| Crystal | Symmetry | Case | Theory | Remark | Result |
|---|---|---|---|---|---|
| LaNiGa | P63/mmc | - | MS0 | - | theoretical E_g 0.0 eV |
| B2 VRu | Pm-3m | Ge substitutional on vanadium, 1 in 16 | r2SCAN+D3(BJ)-ATM | doubtful | ΔE_sub -1.6 eV |
| In2Te | P-3m1 | I substitutional on Te, 1 in 9 | r2SCAN+SOC | doubtful | DOS near E_F (about ±0.4 eV) 0.274 states/eV per atom |
| Eu3GaO6 | Cmc21 | neutral Xe interstitial, 40-atom cell, from the pure elements | r²SCAN | doubtful: it includes the strain energy of another functional's geometry | E_f 9.3 eV |
| Mg3In2SnO8 | Cm | neutral missing O atom (site 2 of 8), 28-atom cell | HSE | - | average outward displacement of the defect's nearest neighbors 0.044 Å; largest displacement magnitude among host-lattice atoms 0.213 Å |
| Sr4PbSe5 | I4/m | - | BEEF-vdW | - | hole effective mass m_h* harmonically averaged over directions 0.404 m_0 |
| Ti2Ta | P6/mmm | (10-11) surface plane, 11.3 Å film | HSEsol | doubtful: it includes the strain energy of another functional's geometry | surface formation energy 2.6 J/m2 |
| MgCd4S3Te2 | I-4m2 | (100) surface, 4.3 Å film | HSE | - | average nearest-neighbor distance 2.538 Å; slab thickness d between the centres of the outermost atoms 3.740 Å; separation of the closest pair of atoms 2.452 Å |
| Pb2Sn4ZnHgSe8 | C2/m | - | r²SCAN | - | cell volume per atom 26 Å³/atom |
| red lead (Pb3O4) | Pbam | Ru substitutional on Pb (site 2 of 2), 1 in 12 | LDA | - | ΔE_sub 2.5 eV |
| Cu3NiTe4 | P-43m | - | GGA-PBEsol | - | DOS near E_F (about ±0.4 eV) 0.683 states/eV per atom |
| W2NCl8 | P-1 | S substituting for Cl (site 4 of 4), 1 in 24 | r²SCAN | doubtful: the average over energy may be far from the value at the Fermi level itself, and can even change the other way | DOS near E_F (about ±0.4 eV) 0.386 states/eV per atom |
| Ba3Ga2Al3 | P63/mmc | La substitutional on Ba (14-fold site), 1 in 12 | HSE | - | DOS near E_F (about ±0.4 eV) 0.329 states/eV per atom |
| Ta3VCu2 | Amm2 | - | r²SCAN | - | DOS near E_F (about ±0.4 eV) 0.785 states/eV per atom; enthalpy of mixing ΔH_mix from the Fmmm end members V2Cu and Ta2Cu 27.97 meV atom⁻¹ |
| Ag3Cu2 | P4/nmm | (101) surface plane, 11.2 Å film | EAM (force field) | - | surface formation energy 1.2 J/m2 |
| Ti6InBi | Amm2 | neutral missing Ti atom (site 2 of 4), 32-atom cell | r2SCAN+SOC | - | DOS near E_F (about ±0.4 eV) 1.195 states/eV per atom |